We ran r2SCAN+rVV10 with HSE06 band edges on the PbF2(111)/As2Te3(001) heterojunction and found that its valence band lineup (PbF2 measured from As2Te3) is -2.57 eV and its conduction band lineup (PbF2 measured from As2Te3) is 2.20 eV.
We ran r2SCAN+rVV10 with HSE06 band edges on the K2O(111)/MoSe2(0001) heterojunction and found that its valence band lineup (K2O measured from MoSe2) is 0.443 eV and its conduction band lineup (K2O measured from MoSe2) is 2.26 eV.
We ran r2SCAN+rVV10 with HSE06 band edges on the B(11-20)/GaAs(110) heterojunction and found that its valence band lineup (B measured from GaAs) is 0.473 eV and its conduction band lineup (B measured from GaAs) is 1.22 eV.
We ran r2SCAN+rVV10 with HSE06 band edges on the BaHBr(001)/InP(110) heterojunction and found that its valence band lineup (BaHBr measured from InP) is -1.12 eV and its conduction band lineup (BaHBr measured from InP) is 1.58 eV.